First-principles data

compound, space group, system, theory, result
Ag2ZnSiTe4, I-4, "temperature: 300, bands: hse06, carriers: electrons, doping: 19", "AMSET without the carriers' screening of phonons (r²SCAN's bands fitted to HSE06's, with spin-orbit coupling)", "μe (AMSET, 300 K) 332 cm² V⁻¹ s⁻¹; AMSET electron mobility along the second-best axis at 300 K 337 cm² V⁻¹ s⁻¹; relative contribution of polar optical phonons to electron scattering in the pure crystal at 300 K 87 %; polar optical phonon scattering rate of electrons in the pure crystal at 300 K 18.0 per ps; AMSET carrier mobility at an n-type doping level of 10¹⁹ cm⁻³ and T = 300 K 159 cm² V⁻¹ s⁻¹; AMSET n-type conductivity at 300 K for n = 10¹⁹ cm⁻³ 254 S/cm"
chalcopyrite MgSiN2, -, "temperature: 300, grain: 20, mass of: Si, mass: 72.6", "Boltzmann equation in r²SCAN+rVV10, with Si's mass set to 72.6", "wave-like tunneling fraction of the lattice thermal conductivity at 300 K from the Boltzmann transport equation in r2SCAN with the mass of one element altered 0.51 %; relative weight of four-phonon processes in the scattering of heat-conducting phonons at 300 K after changing the mass of one atomic species (r2SCAN Boltzmann transport) 1.6 %; κ-weighted median phonon MFP at 300 K with mass substitution on one element (Boltzmann transport, r2SCAN meta-GGA) 132.3 nm; lattice thermal conductivity along the a axis at 300 K from the Boltzmann transport equation in r2SCAN with the atomic mass of one element changed 63.02 W m⁻¹ K⁻¹; b-axis lattice thermal conductivity at 300 K (BTE, r2SCAN) with the atomic mass of one element changed 63.02 W m⁻¹ K⁻¹; lattice thermal conductivity along the c axis at 300 K (BTE, r2SCAN, one element's mass modified) 64.31 W m⁻¹ K⁻¹"
InGe2As, Pmm2, -, r²SCAN+rVV10, total magnetic moment per atom 0.0 Bohr magnetons per atom
Sb2O2(SO4), C2/c, (1 1 -1) surface, DFT-r2SCAN, specific surface energy 0.2 J m-2
SiO(SO3), Pnma, gap: G0W0, the Bethe-Salpeter equation (on r²SCAN's bands), "BSE-calculated electron–hole binding energy of the lowest-lying spin-singlet exciton 2.576 eV; energy separation from S1 to the first bright excitonic state 80 meV; splitting between the lowest singlet and the first non-dark singlet 80 meV; total oscillator strength density of the lowest-lying bright exciton 1.70 per nm³; f_osc (first bright exciton, optimal polarization) 5.1 per nm³; E(S1) − E(T1) 1267.2 meV"
SnBi2Sb2, P3m1, -, r²SCAN+rVV10, total magnetic moment per atom 0.0 Bohr magnetons per atom
AgCuCdSiSe4, I-4, -, DFT-HSE06, volume per atom 24 Å^3/atom
TiVO3, R-3, "gap: HSE06, wavelength: 589, thickness: 30", r²SCAN+U with independent particles and HSE06's gap, polarization-dependent absorption edge shift 0.00 eV; absorption coefficient at 589 nm 51.13 per μm; theoretical maximum solar cell efficiency for a film 30 nm thick 17.0 %; IPA optical dielectric constant 7.81
Nb2Mo2C3, C2/m, -, DFT-r2SCAN, total density of states (TDOS) at EF 0.471 per eV per atom
TiFe8Ru2Si9, R-3m, -, DFT-PBEsol, heat of formation -0.7 eV atom⁻¹
CdP2, Pna21, -, DFT-r2SCAN, total magnetic moment per atom 0.0 Bohr magnetons per atom
AgIn(SeO4)2, C2/m, -, DFT-r2SCAN, K0 40 GPa
ZnSi2Se, R3m, "temperature: 300, grain: 20", Boltzmann equation in the hybrid HSE06, "average κL at 300 K (HSE06, BTE) 22.36 W m⁻¹ K⁻¹; lattice contribution to the thermal conductivity at 300 K, minimized over direction (Boltzmann equation, HSE06 hybrid functional) 17.98 W m⁻¹ K⁻¹; anisotropy factor κ_lat(max)/κ_lat(min) at T = 300 K from the BTE with the HSE06 hybrid functional 1.37; average phonon linewidth as a percentage of frequency at 300 K from a BTE calculation at the HSE06 level 0.66 %; κC/(κP + κC) at 300 K (phonon BTE, HSE06) 0.41 %; average lattice thermal conductivity at 300 K for a grain size of 20 nm (HSE06) 5.86 W m⁻¹ K⁻¹"
CsRb5BaSi8O20, P1, -, DFT-r2SCAN, volume per atom 17 Å^3/atom
LiInO2, Pna21, -, "r²SCAN, of the electrons alone, at long wavelengths", optical anisotropy Δn 0.061; optical index n 1.921
BeTe, F-43m, carriers: holes, "a model fitted to full electron-phonon transport (PBEsol, on bands fitted to HSE06's, with spin-orbit coupling)", optimal orientation-averaged p-type S²σ from a model fitted to full e-ph matrix elements 27 μW/(cm K²)